Calculations on H2 adsorbed on bare θ-TaN(0001), ending in Ta (coverage 1.12 per nm², reacted: split into 2 × H (on Ta), 1 H-H bond opened) with r2SCAN+rVV10 (remark: the surface is metastable, as it has a lower form) yield a min. d(H–Ta), adsorbate H to surface Ta of 1.99 Å.